## NiFe [R-3m], (11-20) surface, 8.7 Å film
DFT (PBEsol) results
density of states within about 0.2 eV of the Fermi level: 1.018 states/eV per atom
spin polarisation near the Fermi level: -66.57 %
largest spin moment on one atom: 2.910 μB

## Sn6Ge3PbSi2(100) surface [C2], slab thickness = 6.6 Å
DFT (PBE) results
density of states within about 0.2 eV of the Fermi level: 0.413 states/eV per atom

## Ge2SiC(11-20) surface [R3m], slab thickness = 8.8 Å
DFT-LDA results
density of states within about 0.2 eV of the Fermi level: 0.309 states/eV per atom

## fluorite-type CoSi2 [Fm-3m], (111) surface, 6.2 Å film
DFT (PBE) results
density of states within about 0.2 eV of the Fermi level: 0.588 states/eV per atom

## AlCu, (110) film, about 8 Å thick, with In for the outermost Al
DFT (PBEsol) results
remark: doubtful
density of states within about 0.2 eV of the Fermi level: 0.306 states/eV per atom

## CoNi2Al3 intermetallic [P-3m1], (10-10) surface plane, slab thickness = 14.0 Å
DFT (PBE) results
density of states within about 0.2 eV of the Fermi level: 0.623 states/eV per atom

## AgCuIn4 intermetallic [I422], (100) surface plane, slab thickness = 10.3 Å
DFT (PBE) results
density of states within about 0.2 eV of the Fermi level: 0.497 states/eV per atom

## titanium tungsten carbide (TiWC) [P3m1], (11-20) surface plane, slab thickness = 4.5 Å
DFT-LDA results
density of states within about 0.2 eV of the Fermi level: 0.803 states/eV per atom

## Cu2Al3 intermetallic, (010)-oriented film, approximately 9 Å thick, {331} in cubic notation, with tin replacing the outermost aluminum
r2SCAN meta-GGA results
density of states within about 0.2 eV of the Fermi level: 0.374 states/eV per atom

## vanadium(III) oxychloride [Pmmn], two-dimensional crystal, N = 2 layers
DFT-LDA results
density of states within about 0.2 eV of the Fermi level: 0.844 states/eV per atom
spin polarisation near the Fermi level: 100 %
largest spin moment on one atom: 2.105 μB

## NbSiC2(11-20) surface [R3m], slab thickness = 4.8 Å
DFT (PBE) results
density of states within about 0.2 eV of the Fermi level: 0.272 states/eV per atom

## PtPdGeSi [P21/m], (010) surface, 3.6 Å film
DFT-LDA results
density of states within about 0.2 eV of the Fermi level: 0.632 states/eV per atom

## CoNiGeSi [P21]
DFT (PBE) results
density of states within about 0.2 eV of the Fermi level: 0.443 states/eV per atom

## Cu3Sn [P63/mmc]
DFT (PBEsol) results
density of states within about 0.2 eV of the Fermi level: 0.267 states/eV per atom

## CoNiSi2 [Pmc21]
DFT (PBEsol) results
density of states within about 0.2 eV of the Fermi level: 0.331 states/eV per atom

## moncheite (platinum ditelluride), (10-10) surface plane, slab thickness = 14.0 Å
AM05 results
density of states within about 0.2 eV of the Fermi level: 0.398 states/eV per atom